Calculated properties

| Crystal | Space group | Case | Theory | Remark | Result |
|---|---|---|---|---|---|
| nickel disilicide | Fm-3m | Si monovacancy | RPBE | the same calculation in r2SCAN missed its lab check on diffusion in compounds | migration barrier 1.23 eV |
| hafnium oxide | Pca2_1 | Fe hopping between interstitial positions, path: the lowest for long-range travel along one line, charge +3 | r²SCAN | a change of spin could lower the barrier; not checked against measurements | migration barrier 3.11 eV |
| TaN | P-6m2 | Si migration by the vacancy mechanism, on Ta's site, paired with a vacancy of Ta | PBEsol on r2SCAN geometries | not checked against measurements; a structure wasn't relaxed in its final electronic state; activation energies built on it missed their lab check | migration energy in the (001) plane 3.68 eV; upper bound on the barrier to 3D long-range migration, Em 4.78 eV; energy of the highest solute–vacancy exchange transition state above the lowest-energy solute–vacancy pair 3.69 eV |
| NiAl | Pm-3m | Mg migration by the vacancy mechanism, on Ni's site, paired with a vacancy of Ni | RPBE on r2SCAN geometries | not checked against measurements; an upper bound; activation energies built on it missed their lab check | activation energy for migration in three dimensions 2.45 eV; energy of the highest solute–vacancy exchange transition state above the lowest-energy solute–vacancy pair 1.14 eV |
| scandium trialuminide | Pm-3m | Fe diffusing by the vacancy mechanism, on Al's site, paired with a vacancy of Al | optB86b-vdW on r2SCAN geometries | not checked against measurements; activation energies built on it missed their lab check | activation energy for migration in three dimensions 1.49 eV; energy of the highest solute–vacancy exchange transition state above the lowest-energy solute–vacancy pair 1.49 eV |
| CuAu-I ordered InGaAs2 | - | Ag hopping between interstitial positions, an ordered alloy, path: the lowest for long-range travel, charge +1 | HSE | not checked against measurements | migration barrier 0.36 eV |
| Ir | Fm-3m | Co migration by the vacancy mechanism, on Ir's site, paired with a vacancy of Ir | r²SCAN | not checked against measurements | activation energy for migration in three dimensions 2.35 eV; energy of the highest solute–vacancy exchange transition state above the lowest-energy solute–vacancy pair 1.25 eV; binding energy of the solute–vacancy pair (positive values mean binding) -0.04 eV |
| molybdenum | - | Mo-vacancy-assisted migration of Mo-site Ni, path: the lowest for long-range travel | GGA-PBEsol | - | migration barrier 1.14 eV |
| palladium silicide | P-62m | V_Pd–V_Si complex | RPBE | the same calculation in r2SCAN missed its lab check on diffusion in compounds; a lower path may exist; may depend on the cell's size; the crystal distorts easily, so it may depend on the cell | activation energy for migration within the ab plane 0.75 eV; basal-plane diffusion activation energy Q, E_f + Em, stoichiometric composition at 300 °C 2.77 eV; Em (⊥ c) from the lowest metastable minimum on the path 0.75 eV; activation energy for migration along [001] 0.42 eV; defect formation energy plus migration barrier along the c axis, stoichiometric crystal at 300 °C 2.44 eV; migration barrier along the c axis relative to the lowest metastable state on the path 0.42 eV |
| Al adatom on Al/Y-terminated C15 Al2Y(110) | - | ideal cut, lowest-energy termination | RPBE | the same calculation in r2SCAN missed its lab check on pure metals' adatoms; uses lower magnetic states in which it wasn't relaxed; this ideal face wouldn't be stable in equilibrium | Em (∥ [-110]) 1.40 eV |
| CoSi2 | Fm-3m | interstitial Co | RPBE | the same calculation in r2SCAN missed its lab check on diffusion in compounds | migration barrier 2.29 eV; diffusion activation energy Q, E_f + Em, stoichiometric composition at 300 °C 2.91 eV |
| 4H-silicon carbide | P6_3mc | Si-vacancy-assisted migration of Si-site P, path: the lowest for long-range travel within one plane, charge -2 | r²SCAN | not checked against measurements | migration barrier 3.42 eV |
| the Ir adatom on Ir/Si-terminated MnP-type IrSi(010) | - | ideal cut | RPBE | the same calculation in r2SCAN missed its lab check on pure metals' adatoms; the perfect crystal would probably distort at 0 K; a lower path may exist; this ideal face wouldn't be stable in equilibrium; the crystal distorts easily, so it may depend on the cell | migration energy perpendicular to [100] 2.18 eV |
| cubic yttrium oxide | Ia-3 | Ga hopping between interstitial positions, path: the lowest for long-range travel, charge +1 | HSE | not checked against measurements | migration barrier 0.54 eV |
| Al3Li | Pm-3m | Li–vacancy pair on the Al sublattice | GGA-PBEsol | the same calculation in r2SCAN missed its lab check on diffusion in compounds | migration barrier 0.69 eV; diffusion activation energy Q, E_f + Em, stoichiometric composition at 300 °C 1.84 eV |
| ruthenium | P6_3/mmc | Si diffusing by the vacancy mechanism, on Ru's site, paired with a vacancy of Ru | RPBE on r2SCAN geometries | not checked against measurements | migration energy in the (001) plane 1.60 eV; upper bound on the barrier to 3D long-range migration, Em 1.61 eV; energy of the highest solute–vacancy exchange transition state above the lowest-energy solute–vacancy pair 0.58 eV; binding energy of the solute–vacancy pair (positive values mean binding) 0.30 eV |
| zirconium adatom on the aluminum/zirconium-terminated (111) face of L1_2-ordered Al3Zr | - | ideal cut | RPBE | the same calculation in r2SCAN missed its lab check on pure metals' adatoms; its lowest form is Zr on Al's site plus Al adatom; uses lower magnetic states in which it wasn't relaxed | migration barrier 0.74 eV; Q (E_f + Em) for the stoichiometric crystal at 300 °C 3.06 eV; migration barrier counted from the lowest metastable state on its path 0.20 eV; saddle-point energy relative to the unreconstructed defect 0.41 eV |
| the Al vacancy on Al/Mo-terminated A15 Mo3Al(211) | - | ideal cut, lowest-energy termination | RPBE | the same calculation in r2SCAN missed its lab check on pure metals' adatoms; its lowest form is Mo vacancy plus Mo on Al's site; a lower path may exist; this ideal face wouldn't be stable in equilibrium | migration energy perpendicular to [01-1] 2.17 eV; Arrhenius activation energy for diffusion (formation + migration) at right angles to [01-1], stoichiometric material at 300 °C 3.59 eV; energy barrier for migration transverse to [01-1] from the lowest metastable minimum on the path 1.90 eV |
| diffusion of the Si vacancy along the coincidence interface of C54 TiSi2(001) with Si-terminated 3C-SiC(111) | - | matched at 3:7 surface cells, rotated by 10.7°, SiC strained by 1.6% and 1%, with a the shortest axis and c the longest | RPBE | the same calculation in r2SCAN missed its lab check; an idealized interface; may depend on the cell's width | activation energy for migration along [110] 1.18 eV; in-plane migration barrier perpendicular to [110] 1.18 eV; minimum migration barrier over directions, relative to the bulk value 0.77 eV; migration barrier in the easiest direction minus the bulk's, plus the segregation energy -0.99 eV |
| TiSi2 | Fddd | Ag migration by the vacancy mechanism, on Si's site, paired with a vacancy of Si, axes a < b < c | optB86b-vdW on r2SCAN geometries | not checked against measurements; activation energies built on it missed their lab check | migration energy in the (001) plane 0.98 eV; upper bound on the barrier to 3D long-range migration, Em 1.14 eV; energy of the highest solute–vacancy exchange transition state above the lowest-energy solute–vacancy pair 0.76 eV |
| vacant Zr site at the Si-terminated (010) facet of ZrSi (structure type CrB) | - | ideal cut, lowest-energy termination | r²SCAN | this method missed its lab check on pure metals' adatoms; uses lower magnetic states in which it wasn't relaxed | Em (∥ [001]) 2.60 eV; Q∥ (E_f + Em) for diffusion parallel to [001], stoichiometric crystal at 300 °C 4.89 eV; barrier height for diffusion in the [001] direction (lowest metastable state on the path taken as zero) 1.89 eV; migration energy perpendicular to [001] 2.77 eV; Arrhenius activation energy for diffusion (formation + migration) at right angles to [001], stoichiometric material at 300 °C 5.06 eV; energy barrier for migration transverse to [001] from the lowest metastable minimum on the path 2.03 eV |
| dititanium nitride | P4_2/mnm | Ge hopping between interstitial positions | RPBE on r2SCAN geometries | not checked against measurements; a lower, disordered structure isn't counted | Em along [001] 0.21 eV; activation energy for migration in three dimensions 2.48 eV; highest saddle-point energy along the Ge diffusion path relative to bulk Ge 3.71 eV; energy of the true interstitial relative to the lowest-energy configuration, in which it occupies a host site 0.00 eV; migration barrier for purely interstitial diffusion, without occupying a host lattice site 0.21 eV |
| wurtzite ZnO | P63mc | In migration by the vacancy mechanism, path: the lowest for long-range travel within one plane, on Zn's site, paired with a vacancy of Zn, charge -1 | r²SCAN | not checked against measurements | migration barrier 1.19 eV |
| diffusion of the As interstitial or interstitialcy along the Σ5 (210)[001] symmetric tilt grain boundary in diamond-cubic Si | - | charge 0 | DD-PBE0 | not checked against measurements | activation energy for migration along [1-20] 1.60 eV |